DFT results

With r2SCAN ΔSCF, we obtain for an In–Se defect pair (In(Si)–Se(Si)) in diamond cubic Si in Fd-3m, no. 227 (charge +1, atom: In with 3 Si at 2.50 Å and 1 Se at 2.77 Å, part of the defect) (remark: such values missed their lab check, which had only other elements; one k-point can split like atoms by about 0.3 eV) an In 3d core-level binding energy shift relative to substitutional In on the Si site in charge state -1 of 1.24 eV, an In 3d initial-state CLS vs. In_Si (q = -1) of 1.09 eV and a final-state contribution to the In 3d core-level shift relative to In on the Si site in charge state -1 of 0.15 eV.
With r²SCAN, we obtain for an O atom (bonded to 1 Ga and 2 Zn; 3.59 Å from the defect) at interstitial H (charge +1; as a hydroxyl; nearest metals Ga at 2.3 Å, Zn at 2.3 Å, Ga at 2.4 Å, Ga at 2.6 Å and Zn at 2.8 Å) in amorphous Ga-Zn oxide (Ga:Zn = 1:1) (remark: not checked against measurements; a learned potential made the glass; without the cell's charged background, about 0.2 eV higher per unit of positive charge; with the core hole its sign may differ) an initial-state oxygen 1s core-electron binding energy minus its mean value in the film without defects of -0.34 eV and an initial-state ΔBE(O 1s) vs. the same atom without the defect of 0.08 eV.
With scalar-relativistic ωB97M-V, we obtain for an isolated neutral Br–Te atom pair (lowest electronic state found, relative to the separate atoms) (remark: not checked against measurements) an energy relative to the separated atoms at R = 1.3 Å of 66.29 eV, an energy relative to the separated atoms at R = 1.4 Å of 44.30 eV, an energy relative to the separated atoms at R = 1.5 Å of 29.00 eV, an energy relative to the separated atoms at R = 1.6 Å of 18.37 eV, an energy relative to the separated atoms at R = 1.8 Å of 6.077 eV and an energy relative to the separated atoms at R = 2 Å of 0.546 eV.
With r2SCAN+rVV10, we obtain for zirconium-doped wurtzite Al0.75Sc0.25N (12.5% of the cation sites) with 4.17% compensating cation vacancies (stress-free, one quasi-random Al28Sc12Zr6N48 cell) a mean Born effective charge of Al, ⊥ c of 2.68 e, a mean Born dynamical charge of Al along [0001] or [001] (c axis) of 2.82 e, a mean Born effective charge of Zr, ⊥ c of 3.94 e, a mean Born dynamical charge of Zr along [0001] or [001] (c axis) of 4.51 e, a mean Born effective charge of Sc, ⊥ c of 3.07 e and a mean Born dynamical charge of Sc along [0001] or [001] (c axis) of 3.40 e.
Calculations on an isolated neutral Rb–Sr atom pair (lowest electronic state found) with scalar-relativistic r2SCAN yield an E_HOMO at R = 0.7 Å of -2.83 eV, an E_HOMO at R = 0.8 Å of -2.82 eV, an E_HOMO at R = 0.9 Å of -2.90 eV, an E_HOMO at R = 1 Å of -3.09 eV, an E_HOMO at R = 1.1 Å of -3.07 eV and an E_HOMO at R = 1.2 Å of -3.22 eV.
Calculations on the second TS of H3PO4-promoted hydrolytic Ge–Si bond scission in aqueous Ge(SiH3)(OH)2-SiH3 (a molecular model of SiGe) (3 further explicit waters, etchant at 1 mol/L, direct path with no adduct; at this point: H transfer) with B3LYP-D4/C-PCM yield a d(Ge–Si) for the bond to the leaving group of 6.388 angstrom and a modulus of the imaginary frequency ωi of 107 cm-1.
Calculations on Rh grown pseudomorphically on the clean (100) surface of cubic TaN with rev-vdW-DF2 (remark: the same calculation in r2SCAN+rVV10 missed its lab check on wetting; depends on the slab's thickness, as the crystal is unstable; includes a change of the substrate itself; a form with a torn or sheared substrate is lower; a soft, vacancy-free slab, unlike the real crystal; the slab's layers can slide, which moves energies by 0.2 eV) yield an energy change per atom on transferring metal from its unstrained bulk to monolayer 2 of 0.76 eV.
With r2SCAN+rVV10, we obtain for isolated Ti atom on defective free-standing ML 1T-HfS2 (one V_S, upper S sublayer) (at the transition state for passing through) a deformation energy of the sheet of 4.06 eV.